{"compound": "Si(100)-(2×1)-H (one per dimer atom) with 3.4 F per nm² in place of H", "system": "one impact of a neutral 25 eV Ar atom, incident at 0° to the surface normal, trajectory 1.44 Å from F (height 1.5 Å above the top) and 1.75 Å from a top-level Si, 0 K slab, depth zero at the host's highest atom and increasing inward", "method": "r2SCAN molecular dynamics", "remark": "one trajectory, not a mean", "potential energy change at 1.2 fs [eV]": -0.01, "potential energy change at 7.1 fs [eV]": 0.09, "potential energy change at 13 fs [eV]": 0.93, "potential energy change at 19 fs [eV]": 3.25, "potential energy change at 25.4 fs [eV]": 3.04, "potential energy change at 32.1 fs [eV]": 2.45}
{"compound": "low-cristobalite SiO2(101) carrying 4.9 non-geminal silanols per nm², with 4.9 HCl per nm² added", "system": "one impact of a neutral 25 eV Ar atom, θ = 0°, aim point 0.1 Å from the topmost Si atom, impact parameters 1.42 Å to Cl at 2.3 Å above the top and 0.07 Å to H at 0.8 Å above the top, T = 0 K, depth positive below the host's topmost atom and negative above", "method": "r2SCAN molecular dynamics", "remark": "the total energy wasn't well conserved; one trajectory, not a mean", "potential energy change at 33.9 fs [eV]": 1.99, "potential energy change at 41.4 fs [eV]": 3.01, "potential energy change at 87.5 fs [eV]": 6.21, "potential energy change at 161.7 fs [eV]": 10.98, "potential energy change at 304.7 fs [eV]": 6.67, "potential energy change at 443.7 fs [eV]": 4.46}
{"compound": "rearranged form of amorphous HfO2 with F, then modified (O replaced by 2 F: 5.0 per nm²)", "system": "recoil ejection of HfF5 from the surface, collective kick of the HfF5 unit (shared ligands in) along the surface normal, outward, 2 Hf–F and 4 F–Hf bonds to the surface, Hf at −1.82 Å relative to the highest atom, 1.19 nm² cell, 0 K, one 7.741 eV trajectory", "method": "r2SCAN molecular dynamics", "remark": "may be off, as the trajectory didn't conserve energy well; a learned potential made the glass", "potential energy change at 401.03 fs [eV]": 5.36, "potential energy change at 458.03 fs [eV]": 5.55, "potential energy change at 542.03 fs [eV]": 5.75}